With DFT-r2SCAN, we obtain for the (010) surface of In2HfSiO7 (Cm) (4.4 Å film) a surface energy γ of 1.3 J/m^2.

With BEEF-vdW, we obtain for the (010) surface of BaCu2Te2 (Pnma) (6.6 Å film) (remark: doubtful: it includes the strain energy of another functional's geometry) a surface energy γ of 0.4 J/m^2.

With r2SCAN+SOC, we obtain for the (110) surface plane of NbV2Mo (#123) (6.5 Å film) a surface energy γ of 2.6 J/m^2.

Calculations on the (110) surface plane of Sc5Co4Sn (#123) (8.7 Å film) with MACE-MPA-0 (machine-learned potential) yield a surface energy γ of 1.3 J/m^2.

With DFT-HSE06, we obtain for the (100) surface plane of SrS3 (#41) (10.1 Å film) a surface energy γ of 0.3 J/m^2.

Calculations on the (10-11) surface plane of Ca4Ga2Al (#166) (8.7 Å film) with MACE-MPA-0 (machine-learned potential) yield a surface energy γ of 0.7 J/m^2.

Calculations on the (110) surface plane of Ba2PoMnO6 (#225) (5.8 Å film) with DFT-PBEsol (remark: not the ground state) yield a surface energy γ of 0.9 J/m^2.

With DFT-PBEsol, we obtain for the (101) surface plane of Sc5PdGa4 (#123) (13.0 Å film) a surface energy γ of 1.6 J/m^2.

Calculations on the (010) surface plane of ordered Sc2S2.5Se0.5 (#12) (7.4 Å film) with DFT-PBEsol yield a surface energy γ of 0.7 J/m^2.

With MACE-MPA-0 (machine-learned potential), we obtain for the (001) surface plane of TiPdSi (#62) (3.7 Å film) a surface energy γ of 1.9 J/m^2.

Calculations on the (110) surface of Ni3Te2Se4 (C2/m) (10.8 Å film) with MACE-MPA-0 (machine-learned potential) yield a surface energy γ of 0.6 J/m^2.

With DFT-PBEsol, we obtain for the (110) surface plane of Ru3Pt5 (#123) (5.8 Å film) a surface energy γ of 2.7 J/m^2.

With DFT-PBEsol, we obtain for the (100) surface of CdHg2Zn2Se5 (I-4m2) (4.2 Å film) a surface energy γ of 0.2 J/m^2.

With DFT (LDA), we obtain for the (100) surface of IrAsTe (Pmn21) (13.8 Å film) (remark: doubtful: it includes the strain energy of another functional's geometry) a surface energy γ of 1.6 J/m^2.

Calculations on the (11-20) surface plane of Ni3Si4 (#166) (9.0 Å film) with r2SCAN+rVV10 (remark: doubtful: it includes the strain energy of another functional's geometry) yield a surface energy γ of 2.0 J/m^2.

With MACE-MPA-0 (machine-learned potential), we obtain for the (100) surface plane of Cd3SSeTe (#44) (6.5 Å film) a surface energy γ of 0.3 J/m^2.